Calculations on a silicon interstitial defect (Si_i) in CdTe (cadmium telluride) with HSE06 yield a distance from the Si atom to its nearest neighbour, Cd (charge 0) of 2.46 Å.
With DD-RSH-CAM, we obtain for a silicon atom occupying a tellurium lattice site (SiTe) in ordered Mg0.75Cd0.25Te in P-43m, #215 (chemically ordered alloy) a distance from the Si atom to its nearest neighbour, Cd (charge -1) of 2.54 Å, a displacement of the Si atom from the lattice site (charge -1) of 0.17 Å, a distance from the Si atom to its nearest neighbour, Mg (charge -2) of 2.50 Å and a displacement of the Si atom from the lattice site (charge -2) of 0.18 Å.